* α-cristobalite SiO2(101) with 4.9 single silanols per nm², C atom (in C6H17N2OZr; bonded to 3 H and N; C-N 1.44 Å) of the adsorbed product of the step O-Zr(NEtMe)3* + H2O → O-Zr(NEtMe)2(OH)* + HNEtMe (earlier: Zr(NEtMe)4 binds at O-H and loses NEtMe as HNEtMe), coverage 0.61 per nm²: PBEsol ΔSCF on r²SCAN+rVV10 geometries (remark: its lab check passed, but had no case like this; the product may have lower forms) core-level C 1s binding energy (from the vacuum level of the adsorbate-free surface, calibrated to one measured line) 290.66 eV